Simulation summary

1. cubic Ni₃Si (space group Pm3̄m, no. 221), solute Al atoms, chemical potentials bounded by the elemental phases or spontaneous vacancy formation, competing compounds not considered: optB86b-vdW on r²SCAN geometries (remark: the same calculation in r2SCAN missed its lab check; this route is in doubt) equilibrium E_a for Ni-vacancy-assisted diffusion from the ground-state site, Ni-rich 3.75 eV, equilibrium activation energy for diffusion by the Ni vacancy mechanism, relative to its most stable site (Si-rich limit) 1.81 eV